Simulation summary

RPBE on rescaled rev-vdW-DF2 geometries predicts that a substitutional Rh impurity at a lattice site 2.1 Å beneath the (110) surface of Mo (remark: the same calculation in rev-vdW-DF2 missed its lab check on pure metals) has a substitution energy (Rh taken from solid Rh, Mo returned to solid Mo) of 0.55 eV and a segregation energy (from the like site 4.4 Å deep, negative if this site is favored) of 0.02 eV.
r2SCAN+rVV10 on rescaled rev-vdW-DF2 geometries predicts that a single P_Si defect 6.1 Å beneath the Si-terminated CoSi2(111) surface (remark: the same calculation in rev-vdW-DF2 missed its lab check on pure metals; the thin clean slab is slightly more stable with its upper planes slid) has a substitution energy (P taken from gaseous PH3 minus 3/2 H2, Si returned to solid Si) of -0.14 eV.